DFT results

At the DFT-HSE06 level, the (Cu_i + S_O) complex in monoclinic HfO2 (charge 0, spin 1/2, on the O site with 3 Hf at a mean 2.08 Å, about C1 symmetry, nucleus: O with 4 Hf at 2.10 to 2.26 Å and 1 Cu at 2.31 Å, 2.31 Å from the atom with the most spin) (remark: this charge is never the stable one) shows a ¹⁷O A-tensor eigenvalue of smallest magnitude of -44.4 MHz, a ¹⁷O principal hyperfine coupling constant (middle by magnitude) of -44.5 MHz, a principal component of A(¹⁷O) with the largest absolute value of -75.8 MHz and a core contribution to the ¹⁷O Fermi contact term of 7.79 MHz.